crystal & system & theory & remark & TS C···O distance (bond cleavage) [Å] & ν‡ (magnitude of the imaginary frequency, fixed slab) [cm-1] & Bader charge on the adsorbate in the transition state (net) [e] & change in forward activation energy on including zero-point energy [eV] \\
\hline
O-transfer step from adsorbed CF3C(O)O to the Ir(111) surface, CF3C(O)O* → CF3CO* + O* & - & rev-vdW-DF2 & - & 1.92 & 254 & -1.01 & -0.09 \\
the reaction CO* → C* + O* on Mo(110) precovered with 7.1 CO per nm² & 1.12 nm² cell & rev-vdW-DF2 & the barrier may be too high, as the path starts above the reactants' lowest state & 1.76 & 506 & -1.75 & -0.04 \\